[PBE] marcasite iron disulfide in Pnnm, neutral S on the Fe site, under +2% of biaxial strain in the (001) plane, 24-atom cell: mean outward relaxation of the nearest neighbours around the defect = 0.157 Å, maximum host-atom displacement = 0.163 Å
[PBEsol] hafnium tantalum carbide (HfTa2C3) in P-3m1, neutral C vacancy (next to 6 Ta), 24-atom cell: mean outward relaxation of the nearest neighbours around the defect = 0.048 Å, maximum host-atom displacement = 0.049 Å